Calculated properties

1. amorphous InGaZnO4 cooled from the melt at 270 K/ps, In atom (neighbours O at 2.09, 2.12, 2.14, 2.25, 2.31 and 2.40 Å; nearest metal Zn at 2.99 Å; 2.75 Å from the defect) at interstitial H (charge 0; as H on metal; nearest metals Zn at 1.7 Å, Zn at 1.9 Å, In at 2.7 Å, Ga at 2.9 Å and Ga at 3.1 Å): LAK on r²SCAN geometries (remark: a learned potential made the glass; the structure isn't a minimum in HSE06; this form is never the stable one in HSE06) net s spin on the atom (in its PAW sphere) -0.003 electrons, net p spin on the atom (in its PAW sphere) -0.003 electrons, net d spin on the atom (in its PAW sphere) -0.001 electrons